Calculated properties

RPBE//rev-vdW-DF2 gives CH2C(NH2)NH2 adsorbed on Ni/Si-terminated NiSi(111) (remark: the same calculation in rev-vdW-DF2 missed its lab check on binding energies) a harmonic free energy of adsorption at 10 Pa (200 °C) of 0.28 eV, a harmonic free energy of adsorption at 10 Pa (300 °C) of 0.57 eV and a harmonic free energy of adsorption at 10 Pa (400 °C) of 0.85 eV. optB88-vdW//rev-vdW-DF2 predicts that surface-bound SiClF3 on silicon-terminated C54-TiSi2(111) (remark: the same calculation in rev-vdW-DF2 missed its lab check on binding energies) has a harmonic free energy of adsorption at 10 Pa (200 °C) of 0.82 eV, a harmonic free energy of adsorption at 10 Pa (300 °C) of 1.05 eV and a harmonic free energy of adsorption at 10 Pa (400 °C) of 1.27 eV. r2SCAN+rVV10//rev-vdW-DF2 predicts that CH3CHCHCCH/IrAl(110) with mixed Al/Ir termination (remark: the same calculation in rev-vdW-DF2 missed its lab check on binding energies) has a harmonic free energy of adsorption at 10 Pa (200 °C) of -1.71 eV, a harmonic free energy of adsorption at 10 Pa (300 °C) of -1.39 eV and a harmonic free energy of adsorption at 10 Pa (400 °C) of -1.07 eV. optB88-vdW//rev-vdW-DF2 predicts that Mo(111) with adsorbed SiHCl3 (remark: the same calculation in rev-vdW-DF2 missed its lab check on binding energies; some starts fell apart, so it may be short-lived) has a harmonic free energy of adsorption at 10 Pa (200 °C) of 0.38 eV, a harmonic free energy of adsorption at 10 Pa (300 °C) of 0.61 eV and a harmonic free energy of adsorption at 10 Pa (400 °C) of 0.84 eV. RPBE//rev-vdW-DF2 predicts that MoOCl adsorbate on Mo3Si(110), Si-terminated (remark: the same calculation in rev-vdW-DF2 missed its lab check on binding energies) has a harmonic free energy of adsorption at 10 Pa (200 °C) of -2.49 eV, a harmonic free energy of adsorption at 10 Pa (300 °C) of -2.20 eV and a harmonic free energy of adsorption at 10 Pa (400 °C) of -1.92 eV. optB88-vdW//rev-vdW-DF2 predicts that CH3NCNCH3 adsorbate on CoSi2(111), Si-terminated (remark: the same calculation in rev-vdW-DF2 missed its lab check on binding energies) has a harmonic free energy of adsorption at 10 Pa (200 °C) of -0.93 eV, a harmonic free energy of adsorption at 10 Pa (300 °C) of -0.63 eV and a harmonic free energy of adsorption at 10 Pa (400 °C) of -0.34 eV. r2SCAN+rVV10//rev-vdW-DF2 predicts that CH3C(CH2)NC(CH3)NCCH2 adsorbed at the Ni-terminated (100) face of δ-Ni2Si, with axes b < a < c (remark: the same calculation in rev-vdW-DF2 missed its lab check on binding energies) has a harmonic free energy of adsorption at 10 Pa (200 °C) of -2.32 eV, a harmonic free energy of adsorption at 10 Pa (300 °C) of -1.96 eV and a harmonic free energy of adsorption at 10 Pa (400 °C) of -1.61 eV. rev-vdW-DF2 predicts that Ru(10-11) with adsorbed CO2 (remark: this method missed its lab check on binding energies) has a harmonic free energy of adsorption at 10 Pa (200 °C) of 0.31 eV, a harmonic free energy of adsorption at 10 Pa (300 °C) of 0.56 eV and a harmonic free energy of adsorption at 10 Pa (400 °C) of 0.81 eV. optB88-vdW//rev-vdW-DF2 predicts that MoBr4 bound to the silicon-terminated (10-11) face of hexagonal-phase MoSi2 (remark: the same calculation in rev-vdW-DF2 missed its lab check on binding energies; the surface itself rearranges) has a harmonic free energy of adsorption at 10 Pa (200 °C) of -1.61 eV, a harmonic free energy of adsorption at 10 Pa (300 °C) of -1.31 eV and a harmonic free energy of adsorption at 10 Pa (400 °C) of -1.02 eV. rev-vdW-DF2 gives NH3/NiAl(110) with mixed Al/Ni termination (remark: this method missed its lab check on binding energies) a harmonic free energy of adsorption at 10 Pa (200 °C) of 0.23 eV, a harmonic free energy of adsorption at 10 Pa (300 °C) of 0.44 eV and a harmonic free energy of adsorption at 10 Pa (400 °C) of 0.65 eV. optB88-vdW//rev-vdW-DF2 gives CH2CO adsorbed on Ir(211) (remark: the same calculation in rev-vdW-DF2 missed its lab check on binding energies) a harmonic free energy of adsorption at 10 Pa (200 °C) of -0.91 eV, a harmonic free energy of adsorption at 10 Pa (300 °C) of -0.66 eV and a harmonic free energy of adsorption at 10 Pa (400 °C) of -0.41 eV. rev-vdW-DF2 gives adsorbed 1,3-C6H8 (cyclohexadiene) on Co(0001) (chd: 1,3-cyclohexadiene) (remark: this method missed its lab check on binding energies) a harmonic free energy of adsorption at 10 Pa (200 °C) of -0.47 eV, a harmonic free energy of adsorption at 10 Pa (300 °C) of -0.19 eV and a harmonic free energy of adsorption at 10 Pa (400 °C) of 0.09 eV. optB88-vdW//rev-vdW-DF2 gives O2 adsorbed on Si-terminated ZrSi2(021) (axes c < a < b) (remark: the same calculation in rev-vdW-DF2 missed its lab check on binding energies; some starts fell apart, so it may be short-lived) a harmonic free energy of adsorption at 10 Pa (200 °C) of -1.79 eV, a harmonic free energy of adsorption at 10 Pa (300 °C) of -1.54 eV and a harmonic free energy of adsorption at 10 Pa (400 °C) of -1.30 eV. RPBE//rev-vdW-DF2 gives I2 adsorbate on NbSi2(10-12), Si-terminated (remark: the same calculation in rev-vdW-DF2 missed its lab check on binding energies; some starts fell apart, so it may be short-lived) a harmonic free energy of adsorption at 10 Pa (200 °C) of 0.86 eV, a harmonic free energy of adsorption at 10 Pa (300 °C) of 1.08 eV and a harmonic free energy of adsorption at 10 Pa (400 °C) of 1.31 eV. rev-vdW-DF2 gives CH3NCCH2 adsorbate on NiSi2(111), Si-terminated (remark: this method missed its lab check on binding energies) a harmonic free energy of adsorption at 10 Pa (200 °C) of -0.67 eV, a harmonic free energy of adsorption at 10 Pa (300 °C) of -0.37 eV and a harmonic free energy of adsorption at 10 Pa (400 °C) of -0.08 eV. r2SCAN+rVV10//rev-vdW-DF2 predicts that SiO/CoAl(110) with mixed Al/Co termination (remark: the same calculation in rev-vdW-DF2 missed its lab check on binding energies; the slab's lower magnetic state isn't used) has a harmonic free energy of adsorption at 10 Pa (200 °C) of -2.00 eV, a harmonic free energy of adsorption at 10 Pa (300 °C) of -1.75 eV and a harmonic free energy of adsorption at 10 Pa (400 °C) of -1.51 eV.